1. TiMn3Co8Si4 (Pm-3m, no. 221): r²SCAN calculated density 7.46 g/cc, formation energy with respect to competing phases -1 meV per atom, energy of cohesion 4.95 eV per atom, Fermi-level density of states 0.22 per eV per atom
2. wurtzite LiBr: r2SCAN+rVV10 calculated density 2.94 g/cc, formation energy with respect to competing phases 13 meV per atom, energy of cohesion 3.27 eV per atom; vs experiment: LiBr (Fm-3m): density = 3.46 g/cm³ (theoretical density), cohesive energy = 614 kJ/mol (heats of formation)
3. AgSbTe3 (C2/m, no. 12): r2SCAN+rVV10 calculated density 6.92 g/cc, formation energy with respect to competing phases 12 meV per atom, energy of cohesion 2.77 eV per atom, Fermi-level density of states 0.37 per eV per atom
4. Co5Si10Bi2 (P-3m1, no. 164), non-spin-polarized: r2SCAN+rVV10 calculated density 6.39 g/cc, energy of cohesion 4.93 eV per atom, Fermi-level density of states 0.284 per eV per atom